First-principles data

According to DFT-r2SCAN, Y2Al2Ge2C (No. 139) has a volume-normalized absorption cross section of a small nanosphere in water (400–700 nm) of 14 μm²/μm³ and a volume-normalized absorption cross section of a small nanosphere in water (700–1350 nm) of 4.4 μm²/μm³.

At the DFT-r2SCAN level, ScTc2Be9 (P63/mmc) shows a volume-normalized absorption cross section of a small nanosphere in water (400–700 nm) of 11 μm²/μm³ and a volume-normalized absorption cross section of a small nanosphere in water (700–1350 nm) of 3.8 μm²/μm³.

At the DFT-r2SCAN level, La3Si2O (No. 15) shows a volume-normalized absorption cross section of a small nanosphere in water (400–700 nm) of 15 μm²/μm³ and a volume-normalized absorption cross section of a small nanosphere in water (700–1350 nm) of 5.7 μm²/μm³.

According to DFT-r2SCAN, W2Pd3Pt (Pmm2) has a volume-normalized absorption cross section of a small nanosphere in water (400–700 nm) of 8.9 μm²/μm³ and a volume-normalized absorption cross section of a small nanosphere in water (700–1350 nm) of 3.4 μm²/μm³.